DFT results

Task: estimate the HSE06 hybrid DFT result for KNa2TlBrCl3 (space group Pm, no. 6) (-1.5% biaxial strain in the (001) plane).
Answer: longest Br–neighbour distance in the first coordination sphere 3.247 Å and strain along the (001) plane normal 1.306 %